DFT results

compound, symmetry, case, functional, atomic volume [Å³/atom]
MgSbTl, "P4/nmm, #129", -, PET-OMAD-S (machine-learned potential), 28.4
Al2HfMn3, "P4/mmm, #123", -, HSE, 16.8
Ag5Sn, "C2, #5", "biaxial ε∥ = -2%, (100) plane", DFT-LDA, 16.7
Ag3InSc2Se6, "C2/m, #12", -, r²SCAN, 26.9
Ga7N2P5, "R3m, #160", -, SevenNet-l3i5 (machine-learned potential), 18.2
CaCl8SrZn2, "I-4, #82", -, MACE-MPA-0+D3(BJ) (machine-learned potential), 24.4
BeHg6Te7, "R3m, #160", -, PET-OMAD-S (machine-learned potential), 32.8
CdP4Zn, "Pc, #7", -, r2SCAN+D3(BJ)-ATM, 21.1